{"formula": "CaYAg", "sg": "I4mm, No. 107", "xc": "r2SCAN meta-GGA", "mean Bader basin volume (Ca) [Å³]": 17.8, "mean Bader basin volume (Y) [Å³]": 31.4, "mean Bader basin volume (Ag) [Å³]": 38.3}
{"formula": "Sr2Au9Bi", "sg": "R-3m", "xc": "r2SCAN meta-GGA", "mean Bader basin volume (Sr) [Å³]": 18.1, "mean Bader basin volume (Au) [Å³]": 21.7, "mean Bader basin volume (Bi) [Å³]": 28.8}
{"formula": "Nd2Ti2O7", "sg": "P21, No. 4", "xc": "r2SCAN meta-GGA", "mean Bader basin volume (Nd) [Å³]": 15.9, "mean Bader basin volume (Ti) [Å³]": 7.0, "mean Bader basin volume (O) [Å³]": 13.0}
{"formula": "NaLiPuS3", "sg": "P21/m, No. 11", "xc": "r2SCAN meta-GGA", "mean Bader basin volume (Na) [Å³]": 9.2, "mean Bader basin volume (Li) [Å³]": 4.0, "mean Bader basin volume (Pu) [Å³]": 18.9, "mean Bader basin volume (S) [Å³]": 32.6}
{"formula": "VNiB2", "sg": "Pnma, No. 62", "xc": "r2SCAN meta-GGA", "mean Bader basin volume (V) [Å³]": 8.5, "mean Bader basin volume (Ni) [Å³]": 10.0, "mean Bader basin volume (B) [Å³]": 7.8}
{"formula": "MnPt3O6", "sg": "Cmmm, No. 65", "xc": "r2SCAN+U", "mean Bader basin volume (Mn) [Å³]": 10.1, "mean Bader basin volume (Pt) [Å³]": 14.4, "mean Bader basin volume (O) [Å³]": 10.2}
{"formula": "ordered Mg0.75Cd0.25Te", "sg": "P-4m2, No. 115", "xc": "r2SCAN+rVV10", "mean Bader basin volume (Mg) [Å³]": 7.6, "mean Bader basin volume (Cd) [Å³]": 24.4, "mean Bader basin volume (Te) [Å³]": 55.5}
{"formula": "ScNiRuSi2", "sg": "I-4m2, No. 119", "xc": "r2SCAN meta-GGA", "mean Bader basin volume (Sc) [Å³]": 11.2, "mean Bader basin volume (Ni) [Å³]": 13.4, "mean Bader basin volume (Ru) [Å³]": 19.8, "mean Bader basin volume (Si) [Å³]": 14.4}
{"formula": "Nb6O", "sg": "C2/m, No. 12", "xc": "r2SCAN meta-GGA", "mean Bader basin volume (Nb) [Å³]": 17.7, "mean Bader basin volume (O) [Å³]": 8.9}
{"formula": "SrSe3", "sg": "P-421m, No. 113", "xc": "r2SCAN+rVV10", "mean Bader basin volume (Sr) [Å³]": 19.1, "mean Bader basin volume (Se) [Å³]": 27.8}
{"formula": "ordered Zr0.75Ti0.25Fe2", "sg": "R3m, No. 160", "xc": "r2SCAN meta-GGA", "mean Bader basin volume (Zr) [Å³]": 14.4, "mean Bader basin volume (Ti) [Å³]": 11.6, "mean Bader basin volume (Fe) [Å³]": 14.9}
{"formula": "La3Ag2In4", "sg": "C2/m, No. 12", "xc": "r2SCAN meta-GGA", "mean Bader basin volume (La) [Å³]": 24.9, "mean Bader basin volume (Ag) [Å³]": 27.0, "mean Bader basin volume (In) [Å³]": 29.0}